Simulation summary

6H-CdI2 [P-3m1], sheet, 1 layer
functional: PET-OMat-S+D3(BJ) (machine-learned potential)
formation energy: -0.80 eV/atom

(100)-oriented InAl6 surface [#12], film 14.2 angstroms in thickness
functional: PBE+D2
remark: doubtful: it includes the strain energy of another functional's geometry
surface energy: 1.08 J/m2